DFT results

clean (010)-oriented NiSi surface (Pnma convention, b shorter than a and c), surface Ni atom (bonded to 5 Si, and to Al of the adsorbate; 0.1 Å below the adsorbate-free surface's top heavy atom) beside reacted AlMe2Cl (split into CH3AlCl (on Ni and Si) and CH3 (on Si)), coverage 0.89 per nm²
functional: r2SCAN ΔSCF on r2SCAN+rVV10 geometries
remark: its lab check passed, but had no case like this; the thin slab distorts; the surface is metastable, as it has a lower form; its calibration, in a metal, may not carry over; other products may be lower
core-level Ni 2p3/2 binding energy (from the Fermi level, calibrated to one measured line): 853.30 eV